At the r2SCAN+rVV10 with HSE06 band edges level, Cu on Be's site in K4BeP2 in R-3m (remark: further charges may be stable) shows a unpaired electrons (charge 0) of 1 and a unpaired electrons (charge -1) of 0.00.

According to r²SCAN, ZrRhGa(10-10) in P-62m, #189 (ZrRhGa-terminated, with Ga beneath) has a work function of 4.09 eV.

According to r2SCAN with HSE06 band edges, a hydrogen interstitial defect in Ta4Co5As5 in I-4, #82 has a transition level above valence band (+1/-1) of 1.63 eV and a transition level below conduction band (+1/-1) of 0.26 eV.

According to r²SCAN, a self-trapped hole in SbO(AsO4) in P212121 has a trapping energy of 0.86 eV, a level above valence band of 2.06 eV and a distortion energy of 1.20 eV.